DFT (r2SCAN) gives TiFeZn (space group I4mm) a lightness in the CIE L*a*b* color space of 76, a CIELAB red-green coordinate a* of 2, a yellowness (b*) of -1 and a chroma (C*ab) of 2.
r2SCAN+rVV10 gives BaAuSb (space group P6₃/mmc) a lightness in the CIE L*a*b* color space of 76, a CIELAB red-green coordinate a* of -2, a yellowness (b*) of 10 and a chroma (C*ab) of 11.